Computed values

## Ca2SnMoO6 (space group P2_1/c, monoclinic)
r2SCAN results
ΔE_f: -2.52 eV per atom

## FrRb2Br3 (space group P-3m1)
r2SCAN+rVV10 results
mean Bader effective charge Q_B of Fr: 0.84 e
mean Bader effective charge Q_B of Rb: 0.84 e
mean Bader effective charge Q_B of Br: -0.84 e

## Ti6ZnGa (space group Pm-3, cubic)
r2SCAN results
volume dependence of the magnetic moment, ∂ln m/∂ln V: 7.21
bulk modulus B: 116 GPa

## MnTeS2 (space group P2/m, monoclinic)
r2SCAN+rVV10 results
C46: -2.1 GPa

## LiPa2O5 (space group C2/c, monoclinic)
r2SCAN results
Pa magnetic moment: 0.39 μ_B

## ordered Rb1.5Na0.5CuP (space group Pm, monoclinic)
r2SCAN+rVV10 shifted to the HSE06 gap results
refractive index in the long-wavelength limit: 2.52
ε_inf: 6.35
RI at 589 nm: 3.14
optical anisotropy Δn in the long-wavelength limit: 0.450
Δn(589 nm): 1.127
direct absorption onset at α = 1 μm⁻¹: 1.83 eV

## CsFeO4 (space group Pnma, orthorhombic)
HSE06 results
calculated VBM–CBM gap: 1.75 eV

## Bi12ZnO20 sillenite
r2SCAN results
mean Bader effective charge Q_B of Bi: 1.91 e
mean Bader effective charge Q_B of Zn: 1.27 e
mean Bader effective charge Q_B of O: -1.21 e

## CrWO4 (space group Cmmm, orthorhombic)
r2SCAN+U results
main component V_zz of the EFG tensor at Cr: -2.92 ×10²¹ V/m²
asymmetry parameter η of the Cr EFG tensor: 0.73
Cr NQCC (absolute value): 10.6 MHz
max. NQR freq. (Cr): 5.73 MHz
main component V_zz of the EFG tensor at W: 8.64 ×10²¹ V/m²
asymmetry parameter η of the W EFG tensor: 0.79

## PaS2Br2 (space group C2/m, monoclinic)
r2SCAN+rVV10 results
effective mass of holes within the layers: 3.4 mₑ
valence band DOS mass: 5.2 mₑ
300 K effective density of valence-band states N_V: 3e+20 per cm³
energy separation to the next valence band of the same spin: 0.45 eV
energy spacing ΔE between the α- and β-spin valence-band tops: 1.81 eV

## LaFeSi2 (space group R-3m, rhombohedral)
r2SCAN results
reflectance at 450 nm: 42 %
reflectance at 550 nm: 44 %
reflectance at 633 nm: 47 %
reflectance at 650 nm: 48 %

## Ag2Mg2F7 (space group Fd-3m, cubic)
r2SCAN results
bulk modulus: 97 GPa